DFT results

With LAK on r2SCAN geometries, we obtain for an O atom (bonded to 1 In and 3 Zn at 2.01 to 2.14 Å) in amorphous mixed oxide of indium, gallium and zinc in the atomic proportions 5:1:3 (quenched, defect-free, sample ID 2) (remark: such values missed their lab check; a learned potential made the glass) a quadrupole coupling C_Q of ¹⁷O of 2.38 MHz.